Calculated properties

GaN (P6$_3$mc), wurtzite-type, uniaxial tension along [2$\bar{1}$$\bar{1}$0] superimposed on a constant 4 GPa hydrostatic pressure, other stresses relaxed, stress and strain excluding the hydrostatic preload by r²SCAN => length of the most stretched Ga–N bond at 0% tensile strain 1.936 angstrom, length of the most stretched Ga–N bond at 1% tensile strain 1.941 angstrom, length of the most stretched Ga–N bond at 2.5% tensile strain 1.949 angstrom, length of the most stretched Ga–N bond at 5% tensile strain 1.964 angstrom, length of the most stretched Ga–N bond at 7.5% tensile strain 1.981 angstrom, length of the most stretched Ga–N bond at 10% tensile strain 2.000 angstrom